DFT results

Q: What does r2SCAN+rVV10 give for La8Ir3PdTe4 [R-3m]?
A: The plasma frequency is 3.39 eV, the rms Fermi velocity is 4.05 ×10⁵ m/s, the resistivity times mean free path is 18.6 ×10⁻¹⁶ Ω m², the lowest plasma frequency is 3.31 eV, the highest plasma frequency is 3.54 eV and the resistivity times mean free path along best axis is 15.9 ×10⁻¹⁶ Ω m².

Q: What does r²SCAN give for Ca4N4Se [Pnma]?
A: The plasma frequency is 1.52 eV, the rms Fermi velocity is 2.08 ×10⁵ m/s, the resistivity times mean free path is 46.7 ×10⁻¹⁶ Ω m², the lowest plasma frequency is 1.45 eV, the highest plasma frequency is 1.59 eV and the resistivity times mean free path along best axis is 43.7 ×10⁻¹⁶ Ω m².

Task: estimate the r²SCAN result for Pd₂AuZn₃ [P4/mmm].
Answer: plasma frequency 7.26 eV, rms Fermi velocity 10.4 ×10⁵ m/s, resistivity times mean free path 10.4 ×10⁻¹⁶ Ω m², lowest plasma frequency 6.87 eV, highest plasma frequency 7.99 eV and resistivity times mean free path along best axis 9.56 ×10⁻¹⁶ Ω m²

Task: estimate the r²SCAN result for VRuRhZn [F4̄3m].
Answer: plasma frequency 1.80 eV, rms Fermi velocity 3.68 ×10⁵ m/s and resistivity times mean free path 60.4 ×10⁻¹⁶ Ω m²

Task: estimate the r²SCAN result for TaPd₂Pt [I4/mmm].
Answer: plasma frequency 4.58 eV, rms Fermi velocity 5.75 ×10⁵ m/s, resistivity times mean free path 14.7 ×10⁻¹⁶ Ω m², lowest plasma frequency 4.13 eV, highest plasma frequency 4.78 eV and resistivity times mean free path along best axis 13.8 ×10⁻¹⁶ Ω m²

Q: What does r²SCAN give for Y₂ScRhAl₃Si₂ [Amm2]?
A: The plasma frequency is 2.72 eV, the rms Fermi velocity is 4.35 ×10⁵ m/s, the resistivity times mean free path is 30.4 ×10⁻¹⁶ Ω m², the lowest plasma frequency is 2.59 eV, the highest plasma frequency is 2.92 eV and the resistivity times mean free path along best axis is 24.0 ×10⁻¹⁶ Ω m².

Task: estimate the r2SCAN+rVV10 result for LiAg₂Cl₆ [P2₁/c].
Answer: plasma frequency 1.44 eV, rms Fermi velocity 1.90 ×10⁵ m/s, resistivity times mean free path 49.4 ×10⁻¹⁶ Ω m², lowest plasma frequency 0.66 eV, highest plasma frequency 1.86 eV and resistivity times mean free path along best axis 32.9 ×10⁻¹⁶ Ω m²

Task: estimate the r²SCAN result for Pd2OF3 [Pm].
Answer: plasma frequency 1.08 eV, rms Fermi velocity 2.38 ×10⁵ m/s, resistivity times mean free path 113 ×10⁻¹⁶ Ω m², lowest plasma frequency 0.64 eV, highest plasma frequency 1.60 eV and resistivity times mean free path along best axis 65.0 ×10⁻¹⁶ Ω m²

Task: estimate the r2SCAN+rVV10 result for BaLa₃Se₄ [Cmmm].
Answer: plasma frequency 4.09 eV, rms Fermi velocity 6.19 ×10⁵ m/s, resistivity times mean free path 19.2 ×10⁻¹⁶ Ω m², lowest plasma frequency 3.97 eV, highest plasma frequency 4.17 eV and resistivity times mean free path along best axis 18.3 ×10⁻¹⁶ Ω m²

Task: estimate the r2SCAN+rVV10 result for Ce3GaBr3 [Pm-3m].
Answer: plasma frequency 1.76 eV, rms Fermi velocity 2.69 ×10⁵ m/s and resistivity times mean free path 47.2 ×10⁻¹⁶ Ω m²

Task: estimate the r2SCAN+rVV10 result for La₆Sn₂SbSe₃ [C2/m].
Answer: plasma frequency 2.51 eV, rms Fermi velocity 5.55 ×10⁵ m/s, resistivity times mean free path 44.3 ×10⁻¹⁶ Ω m², lowest plasma frequency 2.16 eV, highest plasma frequency 2.73 eV and resistivity times mean free path along best axis 37.7 ×10⁻¹⁶ Ω m²

Task: estimate the r²SCAN result for CaRh₂IrC [P4/mmm].
Answer: plasma frequency 4.28 eV, rms Fermi velocity 3.79 ×10⁵ m/s, resistivity times mean free path 11.2 ×10⁻¹⁶ Ω m², lowest plasma frequency 4.12 eV, highest plasma frequency 4.35 eV and resistivity times mean free path along best axis 11.2 ×10⁻¹⁶ Ω m²

Q: What does r²SCAN give for Ra₂AmOsO₆ [Fm3̄m]?
A: The plasma frequency is 0.31 eV, the rms Fermi velocity is 1.50 ×10⁵ m/s, the resistivity times mean free path is 858 ×10⁻¹⁶ Ω m² and the spin polarisation of current is 100 %.

Task: estimate the r²SCAN result for Sr3Mg2In7 [R-3m].
Answer: plasma frequency 4.91 eV, rms Fermi velocity 7.79 ×10⁵ m/s, resistivity times mean free path 17.2 ×10⁻¹⁶ Ω m², lowest plasma frequency 3.97 eV, highest plasma frequency 5.32 eV and resistivity times mean free path along best axis 15.0 ×10⁻¹⁶ Ω m²

Task: estimate the r²SCAN result for AgPdTeO6 [P-31c].
Answer: plasma frequency 1.72 eV, rms Fermi velocity 2.08 ×10⁵ m/s, resistivity times mean free path 37.7 ×10⁻¹⁶ Ω m², lowest plasma frequency 1.53 eV, highest plasma frequency 2.03 eV and resistivity times mean free path along best axis 28.0 ×10⁻¹⁶ Ω m²

Task: estimate the r²SCAN result for W₂Ni₈Pt [C2/m].
Answer: plasma frequency 2.09 eV, rms Fermi velocity 1.64 ×10⁵ m/s, resistivity times mean free path 20.8 ×10⁻¹⁶ Ω m², lowest plasma frequency 1.73 eV, highest plasma frequency 2.42 eV and resistivity times mean free path along best axis 15.2 ×10⁻¹⁶ Ω m²